Calculated properties

formula & symmetry & method & remark & result \\
\hline
Zr/GaSb(001) interface & - & r2SCAN with HSE06 band edges & this method failed a lab check: a barrier's change between two contacts on one III–V crystal; this method failed a lab check: a barrier's change between two nitrides or other such compounds on Si or Ge & Φ$_{Bn}$ 0.322 eV; Φ$_{Bp}$ 0.216 eV \\
P6/mmm YSi2(10-10) on Pm-3m RuAl(110) & - & r2SCAN+rVV10 & - & W$_{sep}$ 3.76 J/m²; d$_{min}$ (film–substrate) 2.22 Å; Φ(YSi$_2$) − Φ(RuAl) -0.161 eV \\
amorphous SiO$_2$/HfO$_2$ stack with an oxide layer whose cations are 50% silver and 50% lanthanum & - & DFT-r2SCAN & a learned potential made the glass & ΔV$_T$ -0.807 V; increase in total thickness (Δd) 2.40 Å; formation energy E$_f$ per cation (crystalline oxide reference) -0.242 eV \\
Fm$\bar{3}$m NaCl(100) with a P$\bar{4}$m2 InGaP$_2$(001) [zincblende (100)] overlayer & - & r2SCAN+rVV10 & - & W$_{sep}$ 0.509 J/m²; d$_{min}$ (film–substrate) 2.99 Å; interface dipole potential step ΔV 1.14 eV \\
FeB$_2$ & Pnma & DFT-r2SCAN & - & net spin moment 0.00 μB/atom \\
Pb(111) on Li2SiO3(100) (lithium metasilicate structure) & - & r2SCAN+rVV10 with HSE06 band edges & - & Φ$_{Bn}$ 3.83 eV \\
Fm$\bar{3}$m HfO$_2$(111) covered by Fm$\bar{3}$m KCl(100) & - & r2SCAN+rVV10 with HSE06 band edges & - & E$_v$(KCl) - E$_v$(HfO$_2$) -0.491 eV; E$_c$(KCl) - E$_c$(HfO$_2$) 0.670 eV \\
CaBe$_2$As$_2$ & P$\bar{3}$m1 & DFT-HSE06 & - & hole Fermi surface complexity factor (HSE06) 0.9; m$_h$* in the lightest direction (HSE06) 0.23 m_0; largest principal hole effective mass (HSE06) 0.52 m_0; min[E$_{VB1}$(k) − E$_{VB2}$(k)] for the top two valence bands near the VBM (HSE06) 0.15 eV; assured hole complexity factor calculated with the HSE06 hybrid functional 0.9; assured hole density-of-states effective mass (HSE06) 0.27 m_0 \\